Q: What does vdW-DF-cx give for SnPd2Cu [P4/mmm] (remark: doubtful: it includes the strain energy of another functional's geometry)?
A: The E_mix (ref. Pd3Sn and Cu3Sn, both Pm-3m) is -41.43 meV per atom.